DFT results

formula & system & theory & remark & ¹¹⁵In quadrupolar coupling constant C_Q [MHz] \\
\hline
amorphous oxide of In and Ga in the atomic ratio 2:1 & In atom (bonded to 4 O at 2.02 to 2.21 Å), defect-free, quenched sample 1 & LAK on r2SCAN geometries & such values missed their lab check, which had only other elements; a learned potential made the glass & -374 \\
amorphous oxide of In and Zn in the atomic ratio 2:1 & In atom (bonded to 5 O at 2.05 to 2.13 Å), defect-free, quenched sample 1 & HSE06 on r2SCAN geometries & such values missed their lab check, which had only other elements; a learned potential made the glass & 313 \\